Calculated properties

Crystal	Symmetry	System	Method	Remark	Result
tetragonal Zn2La2AsSbO2	P4mm, no. 99	-	PBEsol	-	E_form -1.83 eV/atom
trigonal IrLaSr	P3m1, no. 156	cerium substitutional on lanthanum (Ce(La)), substitution level 1/9	mBEEF	doubtful: it includes the strain energy of another functional's geometry	substitutional energy 0.27 eV